## amorphous phase of In-Ga-Zn-O with 3:1:2 cation stoichiometry, O atom (bonded to 2 In and 2 Zn; 3.66 Å from the defect) at an O vacancy (charge +2; the missing O was bonded to 1 In, 2 Ga and 1 Zn; nearest metals Zn at 2.0 Å, In at 2.1 Å, Ga at 2.2 Å, Ga at 2.3 Å and In at 3.7 Å)
LAK on r2SCAN geometries results
remark: such values missed their lab check; a learned potential made the glass; includes a lasting rearrangement of the glass; the sign means little, as η is near 1
C_Q (e²qQ/h) of ¹⁷O: -2.17 MHz

## amorphous In2O3, O atom (bonded to 4 In; 2.67 Å from the defect) at interstitial H (charge -1; as H on metal; nearest metals In at 1.9 Å, In at 1.9 Å, In at 2.7 Å, In at 2.7 Å and In at 3.4 Å)
DFT (r2SCAN) results
remark: such values missed their lab check; a learned potential made the glass; usually not the lowest form at this charge; includes a lasting rearrangement of the glass
C_Q (e²qQ/h) of ¹⁷O: 3.67 MHz
EFG asymmetry parameter η: 0.28

## InGaZnO₄ in a low-density amorphous state at 4.75 g/cm³, O atom (bonded to 1 In, 1 Ga and 1 Zn; to 2 In, 1 Ga and 1 Zn without the defect; 1.85 Å from the defect) at interstitial H (charge +1; as a hydroxyl; nearest metals Zn at 2.4 Å, In at 2.5 Å, Zn at 2.8 Å, Zn at 2.9 Å and Ga at 3.2 Å)
HSE06 on r2SCAN geometries results
remark: such values missed their lab check; a learned potential made the glass; includes a lasting rearrangement of the glass
C_Q (e²qQ/h) of ¹⁷O: 3.39 MHz

## amorphous phase of In-Ga-Zn-O with 5:1:3 cation stoichiometry, O atom (bonded to 2 In and 1 Ga at 1.83 to 2.15 Å), quenched sample no. 3, free of defects
HSE06 on r2SCAN geometries results
remark: such values missed their lab check; a learned potential made the glass
C_Q (e²qQ/h) of ¹⁷O: 4.42 MHz